According to HSE06, a Ga dangling bond (backed by two As and one O) with Si in place of the Ga near the interface of Al2O3 on Ga-terminated GaAs(001) (0.7 Å from interface 1 into the GaAs, whose upper (001) face is cation-terminated and abuts Al2O3) (remark: one site in one model; this method missed its lab check) has a transition level above valence band of GaAs (+1/0) of 0.54 eV. According to r2SCAN, an arsenic dangling bond with three Ga neighbours plus an added Cl atom, near the interface of a HfO2 on GaAs(110) stack (1.1 Å inside GaAs from its lower (110) interface with HfO2 (interface 2)) (remark: one site in one model; one charge is only metastable; a lower structure may be missing; the passivant also bonds to other atoms; the passivant doesn't stay bonded at the defect; the defect moves or rebonds away from this site; a nearby site is lower; a lower state of another sort isn't counted; its depth differs with its charge; the same calculation in HSE06 missed its lab check) has a transition level above valence band of GaAs (0/-1) of -0.54 eV.